Computed values

Formula; Space group; Theory; Remark; Result
monoclinic Y₈C₄O₃; C2/m; DFT (r2SCAN); metallic, and in good metals electrons carry most of the heat; "Pugh's ratio B/G 1.35; vl 6.71 km s⁻¹; transverse elastic wave velocity vt 4.10 km s⁻¹; Debye sound velocity vD 4.53 km s⁻¹; Debye temperature (ΘD) 529 K; amorphous limit of the lattice thermal conductivity 1.3 W/(m·K)"
triclinic RuPdAg₂F₈; P1̄; DFT (r2SCAN); -; "modulus of rigidity (G) 10.2 GPa; E 28.1 GPa; Poisson's coefficient ν 0.37; D_calc 5.48 g/cm^3; inverse volume compressibility 32.4 GPa; universal anisotropic index 8.4"
orthorhombic CdLiNa₂Cl₅; Cmc2₁; DFT (r2SCAN); -; "shortest Li–Cl bond length 2.31 Å; shortest Cd–Cl bond length 2.57 Å; shortest Na–Cl bond length 2.81 Å"
cubic In₂AgS₄; Fd3̄m; DFT (r2SCAN); -; "⟨q_Bader⟩(Ag) 0.54 e; ⟨q_Bader⟩(In) 1.43 e; ⟨q_Bader⟩(S) -0.85 e"
triclinic C₃₄H₃₂CoN₆O₆; P1̄; r2SCAN+rVV10; -; volume per atom 9.2 Å^3/atom
HfZr2Zn3; P4/mmm; DFT (r2SCAN); -; "elastic constant C11 156 GPa; elastic constant C12 99.3 GPa; elastic constant C13 99.8 GPa; elastic constant C33 156 GPa; elastic constant C44 82.5 GPa; elastic constant C66 82.2 GPa"
La4Sb2PSe; P2/m; r2SCAN+rVV10; -; "bare Drude plasma energy 3.12 eV; lowest bulk plasmon energy 0.90 eV; transparency bandwidth above the plasmon resonance 0.17 eV; percentage of solar radiation absorbed by an opaque slab 65 %; VLT (10 nm film) 47 %; width of the hyperbolic frequency range 0.00 eV"
Rh12GaB6; Im-3; DFT (r2SCAN); -; "per-atom electron population of the occupied Rh(4d) states 8.2; DOS-weighted average of E − EF over occupied Rh 4d states -3.06 eV; per-atom electron population of the occupied Ga(4s) states 1.1; DOS-weighted average of E − EF over occupied Ga 4s states -7.67 eV; per-atom electron population of the occupied Ga(4p) states 2.2; DOS-weighted average of E − EF over occupied Ga 4p states -3.97 eV"
orthorhombic Ir₂CeB₂; Fddd; DFT (r2SCAN); -; "plasma frequency ωp 3.32 eV; r.m.s. Fermi speed 3.54 ×10⁵ m/s; λ × ρ0 17.3 ×10⁻¹⁶ Ω m²; smallest principal plasma frequency 2.68 eV; maximum Drude plasma frequency 4.12 eV; resistivity–mean free path product along the best axis 11.8 ×10⁻¹⁶ Ω m²"
tetragonal BiCu₄Sr₂Sb₃; P4̄m2; DFT (r2SCAN); -; "plasma frequency ωp 4.62 eV; r.m.s. Fermi speed 8.04 ×10⁵ m/s; λ × ρ0 20.0 ×10⁻¹⁶ Ω m²; smallest principal plasma frequency 2.29 eV; maximum Drude plasma frequency 5.42 eV; resistivity–mean free path product along the best axis 15.2 ×10⁻¹⁶ Ω m²"
orthorhombic MnCeSi₂; Cmcm; DFT (r2SCAN); -; "principal EFG component Vzz at the Mn site -1.24 ×10²¹ V/m²; asymmetry parameter of the electric field gradient at Mn 0.26; Mn quadrupolar coupling constant CQ (absolute value) 9.87 MHz; Mn NQR frequency ν_NQR (highest line) 2.92 MHz"
trigonal PbLiRbCl₆; P312; r2SCAN+rVV10; -; "energy above the hull (EAH) 51 meV/atom; cohesive energy (E_coh) 3.00 eV per atom; D_calc 3.15 g/cm^3; formation enthalpy with spin-orbit coupling -1.481 eV per atom"